* Cp adsorbed on Al/Ni-terminated NiAl(110) precovered with 6.4 Al(CH3) per nm², 0.94 nm² cell: optB88-vdW//rev-vdW-DF2 (remark: the same calculation in rev-vdW-DF2 missed its lab check on clean surfaces; it binds differently on the clean surface) change in adsorption energy from the clean surface (positive if weaker) 1.46 eV
* H at the [001] Σ13 (510) symmetric tilt grain boundary in fcc Cu, solute coverage of one atom per 0.98 nm²: RPBE (remark: the same calculation in r2SCAN missed its lab check) segregation energy from an interstitial site in bulk Cu (negative if bound) (most stable site) -0.23 eV
* gaseous ReO3(NH2), name: amidotrioxorhenium: PBE0-D3(BJ)//ωB97X-D3(BJ) (remark: not checked against measurements) vertical ionization energy 11.04 eV, adiabatic ionization energy 10.81 eV, vertical electron affinity 0.86 eV, adiabatic electron affinity 1.39 eV, anion vertical detachment energy 2.11 eV
* gas-phase reaction MoOCl4 + Si(OH)2(OSiH3)2 → MoO(OSi(OH)(OSiH3)2)Cl3 + HCl, second reactant: a molecular model of a geminal silanol; surface modeled: silica: ωB97X-D3(BJ) Mo-Cl distance (reacting bond in the first reactant) 2.27 Å, Mo-Cl Mayer bond order (reacting bond in the first reactant) 1.09, Hirshfeld charge on the Mo in the first reactant 0.82 e, H-O distance (reacting bond in the second reactant) 0.96 Å, H-O Mayer bond order (reacting bond in the second reactant) 0.93
* zinc-blende GeSi in F$\bar{4}$3m, No. 216, Pd substituting for Ge (PdGe), ordered host, 1×10²⁰ defects per cm³ in charge state 0: PBEsol (partly with r2SCAN force constants) + T-matrix and Boltzmann transport (remark: the same calculation in r2SCAN missed its lab check; rough, as its electronic state depends on the k-points; the real, disordered material conducts heat much less well; the force constants are rough) lattice thermal conductivity at 300 K (with only the defect's mass change) 84.8 W/(m K), lattice thermal conductivity at 300 K (with only the defect's force-constant change) 25.4 W/(m K)
* pristine Mo(110), tetrakis(dimethylamido)hafnium adsorbed on a full inhibitor layer of butanal (bound by butanal → C4H7O* + ½ H2; 5.9 per nm²), less one molecule per cell,, slab cell with a surface area of 1.54 nm²: rev-vdW-DF2//r2SCAN+rVV10 (remark: not checked against measurements) molecular adsorption energy (negative if bound) -0.63 eV
* single-layer h-BN (no substrate) with O_B next to V_N: rev-vdW-DF2 (remark: the same atoms are lower as another defect; the conduction band edge is a weakly bound state; such values missed their lab check) transition level below conduction band (+1/0) 4.72 eV, transition level below conduction band (0/-1) 0.33 eV
* a-HfO$_2$ (6.7 OH/nm²), reaction [C6H13S]* + Hf(NMe2)4 → NMe2* + [C6H13S]Hf(NMe2)3 (Hf(NMe2)4 = tetrakis(dimethylamido)hafnium) at a full inhibitor layer of hexanethiol (bound by HexSH + OH* → C6H13S* + H2O; 4.2 per nm²), 1.19 nm² periodic slab, gas held at 10 Pa: transition-state theory on ωB97M-V//r2SCAN+rVV10 (remark: not checked against measurements; from a constrained structure, not a true saddle; in the adsorbed product the ligand only bridges to the surface; one patch of a glass that a learned potential made; the constraint may raise the top; the products lie above the transition state; the separated products may be too high; with estimated vibrations) log10 of the net rate per site in s⁻¹, ignoring competing reactions (150 °C) -22.5, log10 of the net rate per site in s⁻¹, ignoring competing reactions (250 °C) -18.4, log10 of the net rate per site in s⁻¹, ignoring competing reactions (350 °C) -16.7
* monoclinic Mo$_3$Al$_8$ in C2/m, No. 12, Al self-interstitial (Al$_{i}$), beta = 101°: PBEsol + transition-state theory with r2SCAN vibrations (remark: the same calculation in r2SCAN missed its lab check on diffusion in compounds) log10 of the defect's own diffusion coefficient in cm²/s at 300 °C (along a) -12.8
* pristine W(110), reaction [S]* + Mo(C6H6)2 → [S]Mo(C6H6)* + C6H6 at a full inhibitor layer of butanethiol (bound by BuSH → C4H9* + S* + ½ H2; 2.7 per nm²), slab cell with a surface area of 1.48 nm²: r2SCAN+rVV10 (remark: not checked against measurements; a structure isn't fully relaxed; an unconfirmed saddle) transition-state energy (relative to the separated reactants) 1.72 eV
* substitutional Ru on the Ti site in amorphous Ti$_{42}$C$_{17}$N$_{41}$, mean across local environments, one per site: r2SCAN meta-GGA (remark: not checked against measurements; a learned potential made the glass) substitution energy (against bulk Ru and bulk Ti) 3.87 eV
* F interstitial in amorphous InGaZnO$_4$ (cooling rate 270 K/ps), at a site where it rests at charge -1 as a fluoride ion, with F bonded to Zn at 2.05 Å, Ga at 2.16 Å, In at 2.25 Å, Fermi level at the conduction band minimum, against ½F2: DD-PBE0 (remark: a learned potential made the glass; not checked against measurements; one site in one model) formation energy (charge -1) -4.28 eV
* two-atom system of uncharged B and Hf in free space, B → Hf (at rest), vs. E$_{lab}$, classical scattering on the repulsive part of V(r), lowest state found: scalar-relativistic r2SCAN (remark: not checked against measurements) nuclear stopping cross section (at 106 eV) 28.2 eV Å², nuclear stopping cross section (at 318 eV) 49.7 eV Å², nuclear stopping cross section (at 1061 eV) 79.6 eV Å², nuclear stopping cross section (at 3182 eV) 109 eV Å²
* a-SiO$_2$ (4.1 OH/nm²), benzotriazole adsorbed, slab cell with a surface area of 1.45 nm²: optB88-vdW//r2SCAN+rVV10 (remark: not checked against measurements; one patch of a glass that a learned potential made; the slab has a lower form) molecular adsorption energy (negative if bound) -1.66 eV
* 4H-silicon carbide in P6$_3$mc, No. 186, carbon–silicon divacancy (VC–VSi), 4H polytype, C(h) and Si(h) sites, q = +1, S = 3/2, ~C_3v: HSE06 hybrid DFT (remark: such values missed their lab check; a state with opposed spins is lower; not HSE06's ground state; not corrected for spin contamination) zero-field splitting D (spin-spin part only) 1461 MHz, size of the zero-field splitting E (spin-spin part only) 0.00 MHz
* interstitial O near the interface of amorphous HfO2 on amorphous InGaZn4O7, 3.1 Å into the amorphous InGaZn4O7 from interface 1, bonded to 1 Ga + 1 In + 2 Zn at charge 0, bonded to 1 Ga + 1 In + 2 Zn at charge -2: HSE06 hybrid DFT (remark: one site in one model; a metastable level; the glass itself may hold the carrier; includes a wider rearrangement of the stack; this method missed its lab check) transition level above valence band of amorphous HfO2 (-1/-2) 1.34 eV, transition level below conduction band of amorphous HfO2 (-1/-2) 4.21 eV